* gaseous CH3OO, name: methylperoxyl radical: ωB97M-V//ωB97X-D3(BJ) (remark: the ion is at best metastable) change in the cation's energy on relaxing from the neutral's geometry -0.44 eV
* InP(110) slab, initially bare, with Cl surface coverage of 5.4 atoms per square nanometre, removal of one surface atom as InCl(g), 1.47 nm² supercell: r²SCAN+rVV10 (remark: not checked against measurements; a rebuilt layer, which a real surface needn't reach; an upper bound) removal energy (at the easiest site found, with any ligands taken from the surface) 2.82 eV
* GaMe3 adsorbed on hydroxylated β-Ga2O3(010), with 5.8 terminal OH and 5.8 bridging OH per nm², non-dissociative adsorption, θ = 0.73 nm⁻²: r²SCAN+rVV10 (remark: not checked against measurements) adsorption energy (negative if bound) -1.11 eV
* free pair of neutral iron and lead atoms, lowest electronic state found, relative to the separated-atom limit: scalar-relativistic PBE0 (remark: not checked against measurements) interaction energy (0.35 Å apart) 7637.5 eV, interaction energy (0.4 Å apart) 5213.6 eV, interaction energy (0.45 Å apart) 3686.8 eV, interaction energy (0.5 Å apart) 2669.7 eV, interaction energy (0.6 Å apart) 1434.7 eV, interaction energy (0.7 Å apart) 801.9 eV
* MoCl5* + H* → MoCl4* + HCl* on the Si-terminated (10-11) surface of hexagonal MoSi2: RPBE//rev-vdW-DF2 (remark: the surface itself rearranges; the saddle is only one stage's, and another may be higher; DFT didn't follow the whole path) activation barrier from the separately adsorbed reactants 1.27 eV
* unsupported (111) nanosheet comprising 5 cationic layers of orthorhombic Pca21-ZrO2, polar direction c, 46 Å² surface cell with 2 H⁺ attached to the negative face and 2 OH⁻ to the positive face: LDA on r²SCAN+rVV10 geometries (remark: not checked against measurements; includes the effect of the field from its faces' net charge) excess energy per surface area (mean of both faces, relative to the crystal and free H2O at 0 K) 0.764 J/m², energy relative to the bulk monoclinic (P21/c) phase and free H2O at 0 K 258.2 meV per cation, energy change from the bare film (per pair of charges put on the faces, taking up H2O, negative if favorable) -2.200 eV
* an O dangling bond (backed by one Hf) with added H near the interface of amorphous HfO2 on monolayer WSe2, 1.3 Å into the amorphous HfO2 from interface 1: r²SCAN+rVV10 (remark: one site in one model; a lower structure may be missing; not checked against measurements) binding energy (positive if bound) relative to interstitial H 5.3 Å into the amorphous HfO2 (Fermi level at the VBM of monolayer WSe2) 2.34 eV, binding energy (positive if bound) relative to interstitial H 5.3 Å into the amorphous HfO2 (Fermi level at mid-gap of monolayer WSe2) 2.34 eV, binding energy (positive if bound) relative to interstitial H 5.3 Å into the amorphous HfO2 (Fermi level at the CBM of monolayer WSe2) 2.06 eV
* C2H6 on NH-covered TiN(111) (θ = 1 ML NH, next-layer N sites), non-dissociative adsorption, θ = 1.08 nm⁻²: rev-vdW-DF2 (remark: not checked against measurements; an idealized termination) adsorption energy (negative if bound) -0.20 eV
* ZrO2:(Y,Nb) in the polar Pca2₁ phase, on 6.25% and 6.25% of cation sites respectively, (001) thin film, in-plane biaxial strain 0%, one Zr28Y2Nb2O64 quasirandom supercell, homogeneous ferroelectric switching along the polar/spacer layer-exchange path: r²SCAN+rVV10 (remark: this method missed its lab check; real films switch at far lower fields) intrinsic coercive field from the path's steepest slope (forward) 8.1 MV/cm, intrinsic coercive field from the path's steepest slope (backward) 9.1 MV/cm
* an antiparallel bilayer of ZrSe2 sliding from AbC AcB to AbC BaC stacking, under a vertical pressure of 4 GPa, sites lettered from the bottom, anions in capitals: r²SCAN+rVV10 (remark: not checked against measurements) energy of a shear domain wall (Frenkel-Kontorova model) 1.070 eV/nm, energy of a tensile domain wall (Frenkel-Kontorova model) 1.682 eV/nm, width of a tensile domain wall (Frenkel-Kontorova model) 4.27 nm
* polar orthorhombic ZrO2 (space group 29) with cation-site In at 6.25% and compensating O vacancies on 1.56% of the O sublattice, (001) film, -2% biaxial strain, one Zr30In2O63 SQS: r2SCAN (remark: not checked against measurements) lattice constant a 5.180 Å, lattice constant b 4.978 Å, lattice constant c 5.181 Å
* cubic Al3Sc (scandium trialuminide) (Pm-3m), Cu3Au-type (L1_2), tensile loading in the [111] direction, zero transverse and shear stresses: r2SCAN distance between the Al-Sc neighbours that the load stretches most (at 0% tensile strain) 2.887 Å, distance between the Al-Sc neighbours that the load stretches most (at 1% tensile strain) 2.905 Å, distance between the Al-Sc neighbours that the load stretches most (at 2.5% tensile strain) 2.932 Å, distance between the Al-Sc neighbours that the load stretches most (at 5% tensile strain) 2.978 Å, distance between the Al-Sc neighbours that the load stretches most (at 7.5% tensile strain) 3.025 Å, distance between the Al-Sc neighbours that the load stretches most (at 10% tensile strain) 3.072 Å